First-principles data

Compound	Case	Method	Remark	Result
near-interface Ge dangling bond backed by three Ge, GeO2 on Ge(111)	1.0 Å into the Ge from interface 1, total charge 0, reaction: Ge• + H2 → Ge-H + H	r²SCAN+rVV10	one path at one site in one model; the released atom ends up bonded, not free; may include a change elsewhere in the stack; the reactants have a lower arrangement; not checked against measurements	initial-state energy, EIS, with the lone neutral dangling bond and H2 in the gas phase as the energy zero 0.34 eV
a Si dangling bond (backed by two Si and one O) near the interface of Al2O3/SiO2 on Si(001)	0.5 Å into the Si from interface 1, the upper (001) face of Si against SiO2, total charge 0, reaction: Si• + H2 → Si-H + H	LC-ωPBE	one path at one site in one model; the released atom ends up bonded, not free; the same calculation in HSE06 missed its lab check	initial-state energy, EIS, with the lone neutral dangling bond and H2 in the gas phase as the energy zero 0.24 eV; ΔETS vs. DB⁰ + H2(g) 1.08 eV; energy of the reaction-path end point relative to the neutral dangling bond and H2 at infinite separation 0.40 eV
a Si dangling bond (backed by two Si and one O) near the interface of SiO2 on Si(001) under 1.5% biaxial compression	0.7 Å into the Si from interface 2, total charge 0, reaction: Si• + H2 → Si-H + H	RPBE	one path at one site in one model; the released atom ends up bonded, not free; the same calculation in HSE06 missed its lab check	initial-state energy, EIS, with the lone neutral dangling bond and H2 in the gas phase as the energy zero 0.89 eV; ΔETS vs. DB⁰ + H2(g) 1.20 eV; energy of the reaction-path end point relative to the neutral dangling bond and H2 at infinite separation 0.86 eV
Ga DB backed by three As atoms near the In0.5Ga0.5As(110)/Al2O3 interface	1.2 Å into the In0.5Ga0.5As from interface 1, the upper (110) face of In0.5Ga0.5As against Al2O3, total charge 0, reaction: Ga• + H2 → Ga-H + H	HSE06	one path at one site in one model; the released atom ends up bonded, not free; not checked against measurements	initial-state energy, EIS, with the lone neutral dangling bond and H2 in the gas phase as the energy zero 0.26 eV; ΔETS vs. DB⁰ + H2(g) 0.94 eV